Crystal, Space group, Functional, Theoretical band gap Eg [eV]
Ga₁₆WTe₈Se₃₁, "Cm, monoclinic", HSEsol, 1.2